First-principles data

At the PBEsol level, an eta-Ta2N3(101) slab (Pnma) shows a surface formation energy of 1.9 J/m2.
According to r²SCAN+rVV10, an Al2Se3(0001) slab (P-3m1) has a surface formation energy of 0.1 J/m2.
At the r²SCAN+D4 level, a TaZrS4(001) slab (P2/m) shows a surface formation energy of 0.1 J/m2.
According to r²SCAN+U, a CuGd3O6(012) slab (P-1) has a surface formation energy of 1.2 J/m2.